Computed values

Q: What does HSE06 on r2SCAN geometries give for Zn on Ga's site at the threading edge (a-type) dislocation in GaN (gallium(III) nitride) [No. 186] (Burgers vector 1/3⟨11-20⟩, line along [0001], glide plane (1-100), core structure: 5/7 ring, one defect per 10.4 Å of line) (remark: not checked against measurements)?
A: The most stable charge state (at the core, Fermi level 51% of the way up the gap) is 1 e, the most stable charge state (in the bulk, Fermi level 51% of the way up the gap) is -1 e, the transition level above the bulk valence band (+1/-1, at the core) is 2.03 eV and the transition level above the bulk valence band (0/-1, in the bulk) is 0.27 eV.